BaPtAs (space group P213), r2SCAN structure by r2SCAN with spin–orbit coupling (remark: without dispersion, so weakly bound layers or chains may lie too far apart) -> resistivity–mean free path product, constant-λ approximation 75.2 ×10⁻¹⁶ Ω m²
InP3 (space group R-3m), r2SCAN structure by HSE06 hybrid DFT -> ρ₀λ product along a (constant mean free path approximation) 135 ×10⁻¹⁶ Ω m², resistivity–mean free path product for transport along c, constant-λ approximation 117 ×10⁻¹⁶ Ω m², resistivity × mean free path (constant MFP, based on direction-averaged conductivity) 128 ×10⁻¹⁶ Ω m²
T2-molybdenum borosilicide, r2SCAN-optimized geometry by r2SCAN meta-GGA -> ρ₀λ product along a (constant mean free path approximation) 11.1 ×10⁻¹⁶ Ω m², resistivity–mean free path product for transport along c, constant-λ approximation 8.64 ×10⁻¹⁶ Ω m², resistivity × mean free path (constant MFP, based on direction-averaged conductivity) 10.2 ×10⁻¹⁶ Ω m²
NaCl-type lanthanum monoselenide, r2SCAN-optimized geometry by r2SCAN meta-GGA (remark: without dispersion, so weakly bound layers or chains may lie too far apart) -> resistivity–mean free path product, constant-λ approximation 12.3 ×10⁻¹⁶ Ω m²